{"formula": "Sc5Ir3", "sg": "P63/mcm", "xc": "HSEsol", "density of states within about 0.4 eV of the Fermi level [states/eV per atom]": 0.597}
{"formula": "TaW5Mo2", "sg": "Pbam, #55", "case": "neutral W_Mo, 32-atom cell", "xc": "DFT (r2SCAN)", "mean outward shift of the defect site's first shell of neighbours [Å]": 0.003, "largest shift of a host atom [Å]": 0.006}